Formula	Case	Method	Ionization energy [eV]
(110)-oriented chalcopyrite-type CuPN2 surface	top layer N, then CuP, from the bulk band edges	DFT-HSE06	6.18